At the r²SCAN+rVV10 level, Cs2KTlSb2 (cesium potassium thallium antimonide) (Ibam) shows an enthalpy of formation of -0.5 eV/atom. According to r²SCAN+U+rVV10, Tl3WBr6 (thallium tungsten bromide) (P2_1/c) has an enthalpy of formation of -0.8 eV/atom. According to r2SCAN, CsCl-type OsSi has an enthalpy of formation of -0.3 eV/atom. In the lab, OsSi (P213) shows a formation enthalpy of -65.2 kJ/mol (298 K). According to r²SCAN+rVV10, TlN2H6Br (C2/c) has an enthalpy of formation of -0.5 eV/atom. At the r2SCAN level, Sr2YbTaO6 (strontium ytterbium tantalum oxide) (P2_1/c) shows an enthalpy of formation of -3.4 eV/atom. At the r2SCAN level, Ni12ZnGe3 (nickel zinc germanide) (P4/mmm) shows an enthalpy of formation of -0.2 eV/atom. At the r2SCAN level, CrFe2B4 (chromium iron boride) (Immm) shows an enthalpy of formation of -0.3 eV/atom. According to r2SCAN, Fe4Pt5Au (P4/mmm) has an enthalpy of formation of -0.3 eV/atom. According to r2SCAN, intermetallic CrPd5Au6 (Immm) has an enthalpy of formation of -0.1 eV/atom. According to r2SCAN, Cs3MoReO8 (cesium molybdenum rhenium oxide) (R3m) has an enthalpy of formation of -2.2 eV/atom. At the r²SCAN+rVV10 level, Cs3Mg2HgCl9 (P-3m1) shows an enthalpy of formation of -2.1 eV/atom. According to r2SCAN, intermetallic ScAgAu2Al2 (P-3m1) has an enthalpy of formation of -0.5 eV/atom. At the r²SCAN+rVV10 level, Cs4Pr3DyS8 (R-3m) shows an enthalpy of formation of -2.1 eV/atom. At the r2SCAN level, Fe15Si (iron silicide) (Pm-3m) shows an enthalpy of formation of -0.1 eV/atom. At the r2SCAN level, Y4CSe3 (I4/mmm) shows an enthalpy of formation of -1.6 eV/atom. According to r2SCAN, Zr3Al3C (zirconium aluminum carbide) (Fd-3m) has an enthalpy of formation of -0.6 eV/atom. According to r2SCAN, LaNiPdSbAs (P4/nmm) has an enthalpy of formation of -0.9 eV/atom. According to r²SCAN+rVV10, YSc2Sb3 (yttrium scandium antimonide) (I4/mmm) has an enthalpy of formation of -1.2 eV/atom. At the r2SCAN level, intermetallic YMg2Au2 (P2_1/m) shows an enthalpy of formation of -0.6 eV/atom. At the r2SCAN level, Ag2ZrF8 (silver zirconium fluoride) (P-3m1) shows an enthalpy of formation of -2.4 eV/atom. According to r2SCAN, LiHP2O6 (C2/c) has an enthalpy of formation of -2.2 eV/atom. According to r2SCAN, Pt5AgGe (P4/mmm) has an enthalpy of formation of -0.2 eV/atom. At the r2SCAN level, intermetallic Cr3MnPd12 (P4/mmm) shows an enthalpy of formation of -0.2 eV/atom. According to r2SCAN, Sr2RuIrO6 (R-3) has an enthalpy of formation of -1.9 eV/atom. According to r2SCAN, intermetallic Mg2NiIn2 (I4_1/amd) has an enthalpy of formation of -0.1 eV/atom. According to r²SCAN+U, CuCs4Ge2O7 (P-1) has an enthalpy of formation of -1.8 eV/atom. At the r2SCAN level, RbFeIO6 (P312) shows an enthalpy of formation of -1.0 eV/atom. According to r²SCAN+rVV10, La6SeCl8 (R-3) has an enthalpy of formation of -2.3 eV/atom. At the r2SCAN level, intermetallic ScRh2Pt (P4/mmm) shows an enthalpy of formation of -0.8 eV/atom. According to r2SCAN, SrYCuSe3 (Cmcm) has an enthalpy of formation of -1.8 eV/atom. At the r2SCAN level, ordered CuGe0.5Si0.5As2 (I-4) shows an enthalpy of formation of 0.0 eV/atom. At the r²SCAN+U level, Sr3PuO6 (strontium plutonium oxide) (R-3) shows an enthalpy of formation of -3.1 eV/atom. In experiments on Sr3PuO6 (phase not stated), the formation enthalpy is -3042.1 kJ/mol (single crystal, 298.15 K).